DFT results

Compound  Case  Theory  Remark  Thermochemical threshold Eth(0 K) [eV]
electron-impact fragmentation of Mo(SiH3)F5 gas into the anion MoF5⁻ and the cation SiH3⁺  -  ωB97M-V//ωB97X-D3(BJ)  not checked against measurements  5.60
electron ionization of gaseous AgCl(CO) with neutral loss of AgCl to leave CO⁺ and 2 free electrons  -  PBE0-D3(BJ)//ωB97X-D3(BJ)  not checked against measurements  15.16
gas-phase dissociative electron attachment e⁻ + SiH2F(NsBu2) → SiH2(NsBu2)⁻ + F  -  ωB97M-V//ωB97X-D3(BJ)  not checked against measurements  5.46
the gas-phase dissociative ionization e⁻ + IrO2H → Ir(O)H + O⁺ + 2 e⁻  -  r2SCAN-D4//ωB97X-D3(BJ)  not checked against measurements  19.81
gas-phase dissociative ionization e⁻ + Si(O)MeF → Si(O)Me⁺ + F + 2 e⁻  -  PBE0-D3(BJ)//ωB97X-D3(BJ)  not checked against measurements  14.46
gas-phase dissociative ionization e⁻ + SiEt3Cl → SiEt3 + Cl⁺ + 2 e⁻  -  r2SCAN-D4//ωB97X-D3(BJ)  not checked against measurements  18.00
gas-phase dissociative ionization e⁻ + PhNMe2 → C8H10N⁺ (SMILES [CH2]N(C)c1ccccc1) + H + 2 e⁻  parent molecule: N,N-dimethylaniline  PBE0-D3(BJ)//ωB97X-D3(BJ)  -  9.40
gas-phase ion-pair formation e⁻ + TiCpBr3 → TiCpBr2⁺ + Br⁻ + e⁻  -  PBE0-D3(BJ)//ωB97X-D3(BJ)  not checked against measurements  7.31
gas-phase dissociative electron attachment e⁻ + AuMe(NH3) → Au(NH3) + CH3⁻  -  r2SCAN-D4//ωB97X-D3(BJ)  not checked against measurements  3.38
the gas-phase dissociative ionization e⁻ + CF3Br → CF2Br⁺ + F + 2 e⁻  -  PBE0-D3(BJ)//ωB97X-D3(BJ)  -  13.45
HfCl + H⁻ channel of DEA to gaseous HfHCl  -  PBE0-D3(BJ)//ωB97X-D3(BJ)  not checked against measurements  2.28
SbF2 + O⁻ channel of DEA to gaseous SbOF2  -  CCSD(T)//ωB97X-D3(BJ)  not checked against measurements  1.78
electron-impact fragmentation of Ti(SiH3)Cl3 gas into the anion TiCl3⁻ and the cation SiH3⁺  -  ωB97M-V//ωB97X-D3(BJ)  not checked against measurements; unsure, as CCSD(T) disagrees  7.39
gas-phase dissociative ionization e⁻ + TeMe(SiH3) → Te(SiH3)⁺ + CH3 + 2 e⁻  -  B2GP-PLYP-D3(BJ)//ωB97X-D3(BJ)  not checked against measurements  10.60
gas-phase dissociative ionization e⁻ + InMe2(NH3) → InMe2⁺ + NH3 + 2 e⁻  -  CCSD(T)//ωB97X-D3(BJ)  not checked against measurements  6.37
dissociative attachment process e + HfCl3(NiPr2) → Cl + HfCl2(NiPr2)⁻ in the gas phase  -  ωB97M-V//ωB97X-D3(BJ)  not checked against measurements  4.60